Within RPBE ΔSCF on r2SCAN+rVV10 geometries, a surface Co atom (bonded to 9 Co, and to N of the adsorbate; 0.2 Å above the adsorbate-free surface's top heavy atom; one of 2 alike) beside the adsorbed product of the step SiH3(NiPr2) → SiH3* + NiPr2* on bare Co(0001) (coverage 1.19 per nm²) (remark: its lab check passed, but had no case like this; the product may have lower forms; about the mean of a spin-split line) is found to have a Co 2p3/2 core-level shift with respect to the substrate line of -0.09 eV.